Computed values

[r2SCAN+rVV10] orthorhombic BaEuMnS3 in Cmcm: Mn 3d-band center vs. EF (occupied states) = -3.84 eV, S 3p orbital occupancy per atom = 5.0, S 3p-band center vs. EF (occupied states) = -3.80 eV
[r2SCAN+rVV10] rhombohedral In2BiTe in R-3m: Bi 6p-band center vs. EF (occupied states) = -2.57 eV, Te 5s orbital occupancy per atom = 1.7, Te 5s-band center vs. EF (occupied states) = -11.48 eV, Te 5p orbital occupancy per atom = 4.2, Te 5p-band center vs. EF (occupied states) = -3.13 eV
[r2SCAN] orthorhombic La4GaCBi in Cmcm: Bi 6p-band center vs. EF (occupied states) = -2.35 eV
[r2SCAN+rVV10] rhombohedral MgSn4Te5 in R-3m: Te 5p-band center vs. EF (occupied states) = -3.41 eV
[r2SCAN+rVV10] monoclinic SnSbAs2 in Cm: Sb 5p-band center vs. EF (occupied states) = -3.83 eV, As 4s orbital occupancy per atom = 1.7, As 4s-band center vs. EF (occupied states) = -10.93 eV, As 4p orbital occupancy per atom = 3.5, As 4p-band center vs. EF (occupied states) = -3.40 eV
[r2SCAN] orthorhombic AuGeS in Amm2: S 3p-band center vs. EF (occupied states) = -4.57 eV
[r2SCAN+rVV10] monoclinic MnTeSe4 in C2/m: Se 4p-band center vs. EF (occupied states) = -3.07 eV
[r2SCAN+rVV10] rhombohedral La8AsTe4S3 in R-3m: S 3p-band center vs. EF (occupied states) = -4.70 eV